Calculated properties

Experiment gives MoO3 (Pnma) an ionisation energy of 9.5 eV. We ran r2SCAN on a two-dimensional structure of α-MoO3 (Pnma) (2-layer) and found that its ionization potential (IP) is 8.84 eV.

We ran PBEsol+D3 on the monoclinic Ga2O3(100) surface (film 17.9 angstroms in thickness) and found that its ionization potential (IP) is 7.01 eV.

In the lab, CdS (P63mc) shows an ionisation energy of 7.21 eV. When the CdS(10-10) surface (P6_3/mmc) (film 9.9 angstroms in thickness) is calculated with PBE, the ionization potential (IP) is 5.69 eV.

When the (11-20) surface of CsKPtCl3Br3 (R3m) (11.2 Å film) is calculated with PBEsol, the ionization potential (IP) is 6.49 eV.